DFT results

ZnRhSr (space group Imma) by MS-B86bl (remark: doubtful: it includes the strain energy of another functional's geometry) -> formation energy -0.24 eV/atom